Simulation summary

Ir (space group Fm-3m), free-standing 0.67 nm thick (111) film, 3 atomic layers, with 7.8 O atoms/nm² adsorbed in an ordered layer on the top face, 300 K, current along [1-21]
functional: PBEsol + non-self-consistent spin-orbit coupling on rescaled r2SCAN geometries
remark: not checked against measurements; functionals differ widely on its moments
ballistic conductance per width G/W at -0.2 eV relative to the Fermi level: 12.5 G₀/nm
ballistic conductance per width G/W at -0.1 eV relative to the Fermi level: 12.5 G₀/nm
ballistic conductance per width G/W at +0.1 eV relative to the Fermi level: 12.5 G₀/nm
ballistic conductance per width G/W at +0.2 eV relative to the Fermi level: 11.7 G₀/nm

MoSi$_2$ (space group I4/mmm, #139), free-standing 1.13 nm thick (110) film, thickness: 5 atomic layers, top-side adsorbate: ordered N at 5.6 atoms/nm², temperature: 300 K, transport direction: [1-1-1]
functional: DFT-r2SCAN
remark: not checked against measurements
ballistic conductance per width G/W at -0.2 eV relative to the Fermi level: 2.81 G₀/nm
ballistic conductance per width G/W at -0.1 eV relative to the Fermi level: 3.28 G₀/nm
ballistic conductance per width G/W at +0.1 eV relative to the Fermi level: 4.17 G₀/nm
ballistic conductance per width G/W at +0.2 eV relative to the Fermi level: 4.03 G₀/nm

Mo (space group Im-3m, #229), free-standing 1.42 nm thick (100) film, 9 ML, T = 300 K, I ∥ [011]
functional: PBEsol on rescaled r2SCAN geometries
remark: not checked against measurements
width-normalised Sharvin conductance G$_{Sh}$/W: 17.8 G₀/nm
ballistic conductance per unit area: 0.980 ×10¹⁵ S/m²
specific ballistic conductance (G/A) divided by its bulk value: 0.793
ratio of electrical conductivity to that of the bulk for a common constant relaxation time: 0.427

Cu (space group Fm-3m, #225), free-standing 3.1 nm thick (111) film, 15 ML, T = 300 K, I ∥ [1-21]
functional: PBEsol on rescaled r2SCAN geometries
remark: not checked against measurements
width-normalised Sharvin conductance G$_{Sh}$/W: 43.6 G₀/nm
ballistic conductance per unit area: 1.10 ×10¹⁵ S/m²
specific ballistic conductance (G/A) divided by its bulk value: 0.963
ratio of electrical conductivity to that of the bulk for a common constant relaxation time: 0.935

RuAl (space group Pm-3m, #221), free-standing 1.05 nm thick (110) film, thickness: 5 atomic layers, top-side adsorbate: ordered H at 7.9 atoms/nm², temperature: 300 K, transport direction: [001]
functional: PBEsol on rescaled r2SCAN geometries
remark: not checked against measurements; functionals differ widely on its moments
ballistic conductance per width G/W at -0.2 eV relative to the Fermi level: 14.8 G₀/nm
ballistic conductance per width G/W at -0.1 eV relative to the Fermi level: 14.8 G₀/nm
ballistic conductance per width G/W at +0.1 eV relative to the Fermi level: 13.5 G₀/nm
ballistic conductance per width G/W at +0.2 eV relative to the Fermi level: 14.1 G₀/nm